Simulation summary

zirconium substituted for hafnium at the head-to-tail 90° domain wall on the (011) plane of Hf₀.₅Zr₀.₅O₂ (space group Pca2_1) (a twin that exchanges b and c, by the operation (a,c,b), cations ordered in planes that alternate along a, charge 0, defect at (0, 0, 0) of the non-polar parent's cell, one defect per 75 Å² of wall) was studied in LDA on r2SCAN+rVV10 geometries (remark: not checked against measurements), where its defect–wall interaction energy, with attraction counted as positive equals 0.003 eV and its absolute difference in defect energy between the two domains equals 0.000 eV.

Sc in place of Al paired with Sc in place of Al at the 180° domain wall on (21-30) in wurtzite AlN (an IDB* with a kink every 2½ cells, whose step moves those kinks, charge 0, defect at (0.333, 0.667, 0) and (-0.667, -0.333, 0) of the non-polar parent's cell, one defect per 123 Å² of wall) was studied in r2SCAN+rVV10 (remark: not checked against measurements), where its defect–wall interaction energy, with attraction counted as positive equals 0.055 eV and its absolute difference in defect energy between the two domains equals 0.000 eV.

Within PBEsol on r2SCAN+rVV10 geometries, an O-site vacancy at the (110)-plane 180° domain wall in Pca2₁ orthorhombic HfO₂ (with the tetragonal pattern reversed and the polar layers in register, charge 0, defect at (0.25, 0.75, 0.25) of the non-polar parent's cell, 3-fold O site, one defect per 73 Å² of wall) (remark: not checked against measurements) is found to have a defect–wall interaction energy, with attraction counted as positive of 0.297 eV and an absolute difference in defect energy between the two domains of 0.002 eV.

(Mg_Al, V_N) defect pair at the 180° domain wall parallel to (101̄0) in hexagonal wurtzite AlN (zigzag 180° wall of IDB* type, supercell charge +2, defect coordinates (0.333, 0.667, 0), (-0.333, 0.333, 0) in the cell of the non-polar parent, A = 93 Å² per defect) was studied in PBEsol on r2SCAN+rVV10 geometries (remark: not checked against measurements; uncorrected for its images' field, which can attract the wall), where its defect–wall interaction energy, with attraction counted as positive equals 0.565 eV and its absolute difference in defect energy between the two domains equals 0.000 eV.